Calculated properties

amorphous GeAsTe (atomic ratio Ge:As:Te = 17:21:62) | r²SCAN+rVV10 (remark: a learned potential made the glass) | gravimetric density 5.326 g cm⁻³ | Young's modulus 19.641 GPa | average coordination number 2.607 | average bond length d_avg 2.648 angstrom | formation energy relative to the pure elements 0.081 eV/atom
amorphous Si–Mg–Sc–O–N (23.1 at.% Si, 13.2 at.% Mg, 5 at.% Sc, 42.3 at.% O and 16.4 at.% N) | a learned potential | specific mass 2.838 g cm⁻³ | total atomic number density 81.379 atoms/nm³ | mean cation coordination number 4.441
amorphous Ti49Hf28Ta23 oxide | r²SCAN+rVV10 (remark: a learned potential made the glass) | specific mass 6.50 g cm⁻³
amorphous Fe75P25 | r²SCAN (remark: a learned potential made the glass) | specific mass 7.03 g cm⁻³
amorphous SiSbTeSe (atomic ratio Si:Sb:Te:Se = 15:13:28.8:43.2) | a learned potential | specific mass 4.486 g cm⁻³ | total atomic number density 29.722 atoms/nm³
amorphous Ta–Ba–Ti–Zr–O (16.9 at.% Ta, 6.2 at.% Ba, 5.5 at.% Ti, 3.9 at.% Zr and 67.4 at.% O) | r²SCAN+rVV10 (remark: a learned potential made the glass) | specific mass 6.50 g cm⁻³
amorphous Ti–Ta–O (28.8 at.% Ti, 3.9 at.% Ta and 67.3 at.% O) | r²SCAN+rVV10 (remark: a learned potential made the glass) | specific mass 4.55 g cm⁻³
amorphous Ge–Zr–Hf–O (13.3 at.% Ge, 13.3 at.% Zr, 6.7 at.% Hf and 66.7 at.% O) | r²SCAN+rVV10 (remark: a learned potential made the glass) | specific mass 5.74 g cm⁻³